Simulation summary

With RPBE, we obtain for W at the coincidence interface of Mo(110) with Si-terminated 3C-SiC(111) (one solute atom per 0.84 nm², matched at 6:5 surface cells, rotated by 19.5°, SiC strained by 2.3% and 0.2%) (remark: the same calculation in r2SCAN missed its lab check; an idealized interface, with no sites tried inside the SiC) a Rice-Wang change in the work of separation per solute atom (negative if embrittling) (solute on the Mo fracture surface) of -0.01 eV.
With B3LYP-D4/C-PCM, we obtain for the second transition state in the aqueous cleavage of the Ge-N bond of Ge(OH)3-NH2 (a cluster model of the oxidised surface of a nitride of Ge) by HCl (3 further explicit waters, etchant at 1 mol/L, its parts already together, associative path; at this point: Ge-N breaks) a Ge-N distance (bond to the leaving group) of 2.853 Å and a magnitude of the imaginary frequency of 140 cm-1.
Calculations on loss of Cl⁻ from gaseous RuCl₂(OH)⁻ to give RuCl(OH) with ωB97M-V//ωB97X-D3(BJ) (remark: not checked against measurements) yield a dissociation energy at 0 K of 2.10 eV.
Calculations on an ordered monolayer of the carboxylic acid C19H38O2 (R-COOH → RCOO* + ½ H2, R = octadecyl) on bare Au(111) (4.58 molecules per nm², 1 per cell) with BEEF-vdW on rev-vdW-DF2 geometries (remark: not checked against measurements; without the herringbone reconstruction) yield a reaction energy per molecule (from the uncoated surface and the gas, negative if favourable) of -0.64 eV and a work function of the uncoated surface of 5.33 eV.
Calculations on the reaction SiHI3* → SiHI2* + I* on Si-terminated TaSi2(10-12) with RPBE//rev-vdW-DF2 yield an energy of the transition state relative to the gas-phase reactant of 0.60 eV.
With DD-PBE0 on HSE06 geometries, we obtain for scandium replacing silicon (Sc_Si) in α-quartz SiO₂ (charge +1, spin 1, about C1 symmetry, nucleus: Sc with 5 O at 1.85 to 2.32 Å, part of the defect, 3.27 Å from the atom with the most spin) (remark: a lower, rearranged state exists) a net spin on the atom (in its Voronoi cell) of -0.009 electrons.
Calculations on the first transition state in the aqueous cleavage of the Si-Si bond of SiH2(OH)-SiH3 (a cluster model of silicon) by HF (3 further explicit waters, etchant at 1 mol/L, associative path; at this point: Si-F forms and 2 H transfers) with ωB97M-V/SMD//B3LYP-D4 yield a Si-Si Wiberg bond order (bond to the leaving group) of 0.95, an intrinsic atomic orbital charge on the central Si of 0.89 e, an intrinsic atomic orbital charge on the leaving Si of 0.30 e and a Si-F Wiberg bond order (forming bond) of 0.29.
With r²SCAN, we obtain for an In atom (neighbours O at 2.07, 2.10, 2.13, 2.20, 2.28 and 2.62 Å; nearest metal Zn at 3.02 Å; 5.27 Å from the defect) at an O vacancy (charge +1; the missing O was bonded to 1 In, 1 Ga and 1 Zn; nearest metals Zn at 1.9 Å, Ga at 2.0 Å, In at 2.6 Å, Ga at 2.6 Å and In at 2.9 Å) in InGaZnO₄ in the amorphous state (remark: a learned potential made the glass; it may ionize in a larger cell; this form is never the stable one in HSE06) a net s spin on the atom (in its PAW sphere) of 0.005 electrons, a net p spin on the atom (in its PAW sphere) of 0.002 electrons and a net d spin on the atom (in its PAW sphere) of 0.001 electrons.